Calculated properties

Calculations on tetragonal La4CBi2 in I4/mmm with r²SCAN+rVV10 yield a volume of 31.6 Å³/atom.

Calculations on monoclinic NaPuO(PO4) in C2/c with r²SCAN+U yield a field gradient Vzz (Na) of -2.16 ×10²¹ V/m², a field gradient's asymmetry (Na) of 0.37, a quadrupole coupling size (Na) of 5.43 MHz, a highest NQR line (Na) of 2.77 MHz, a field gradient Vzz (P) of -0.41 ×10²¹ V/m² and a field gradient's asymmetry (P) of 0.52.

With DFT-r2SCAN, we obtain for rhombohedral CaNi2CuGa4 in R-3m a wavelength (dip in reflectance) of 490 nm and a reflectance (dip in reflectance) of 42 %.

Calculations on monoclinic Pd2AgS in P21/c with DFT-r2SCAN yield a mean Bader charge (Pd) of 0.13 e, a mean Bader charge (Ag) of 0.10 e and a mean Bader charge (S) of -0.36 e.